First-principles data

Bi at the Σ7 (321)[-111] symmetric tilt grain boundary in bcc Mo, substituting for Mo 0.8 Å from the boundary plane, one solute atom per 0.93 nm² by r²SCAN (remark: this method missed its lab check) => segregation energy from a substitutional site in bulk Mo (negative if bound) -1.19 eV